DFT results

* ordered Mg0.75Zn0.25S [Pmn2_1]: r²SCAN calculated density 2.53 g/cm³, signed distance to the hull of all other phases (positive above) 24 meV atom⁻¹, E_coh 3.77 eV atom⁻¹
* Ca3CdO4 [P2/c]: r²SCAN calculated density 4.55 g/cm³, signed distance to the hull of all other phases (positive above) 1 meV atom⁻¹, E_coh 5.07 eV atom⁻¹
* ordered Ba0.2Ca0.8Te [R-3m]: r²SCAN+rVV10 calculated density 4.56 g/cm³, signed distance to the hull of all other phases (positive above) 19 meV atom⁻¹, E_coh 4.31 eV atom⁻¹
* Y2BeTe4 [Pnma]: r²SCAN+rVV10 calculated density 5.15 g/cm³, signed distance to the hull of all other phases (positive above) 59 meV atom⁻¹, E_coh 4.50 eV atom⁻¹
* ordered Ba0.5Sr0.5O2 [P4/mmm]: r²SCAN calculated density 5.20 g/cm³, signed distance to the hull of all other phases (positive above) 39 meV atom⁻¹, E_coh 4.59 eV atom⁻¹
* Y2AlSi [Amm2]: r²SCAN calculated density 4.12 g/cm³, signed distance to the hull of all other phases (positive above) -17 meV atom⁻¹, E_coh 4.86 eV atom⁻¹, electronic DOS g(EF) 0.33 per eV per atom
* LiCaYMg3N4 [P1]: r²SCAN+rVV10 calculated density 3.52 g/cm³, E_coh 4.40 eV atom⁻¹
* CsRh6Al4As2 [P4/mmm]: r²SCAN calculated density 7.36 g/cm³, signed distance to the hull of all other phases (positive above) 82 meV atom⁻¹, E_coh 5.03 eV atom⁻¹, electronic DOS g(EF) 0.35 per eV per atom